Ba2SrZr3O9 (Cmmm) was studied in DFT-PBEsol (remark: doubtful), where its hole effective mass (harmonic mean over directions) equals 1.199 mₑ.
Ga2AlSbAs2 (Pm) was studied in r²SCAN+rVV10, where its hole effective mass (harmonic mean over directions) equals 0.142 mₑ.